Computed values

| compound | space group | system | method | remark | result |
|---|---|---|---|---|---|
| BiSbTe₃ | P2/m | Ag at an interstitial site (Agᵢ), an ordered alloy | r2SCAN+rVV10 | - | Bader charge of the Ag atom (defect charge +1) 0.21 e |
| ordered Ga₀.₅Al₀.₅Sb | P-4m2 | Al-site Ag (AgAl), an ordered alloy | r2SCAN+rVV10 | this charge state isn't settled | Bader charge of the Ag atom (defect charge 0) -0.14 e |
| calcium difluoride | Fm-3m | Ag at an interstitial site (Agᵢ) | r²SCAN | - | Bader charge of the Ag atom (defect charge +2) 1.17 e; Bader charge of the Ag atom (defect charge +1) 0.72 e |